Calculated properties

| crystal | space group | functional | remark | E$_{mix}$ (ref. CaAg and CaCd, both Pm-3m) [meV per atom] |
|---|---|---|---|---|
| Ag$_{3}$CdCa$_{4}$ | Im-3m, #229 | LDA | doubtful: it includes the strain energy of another functional's geometry | 15.27 |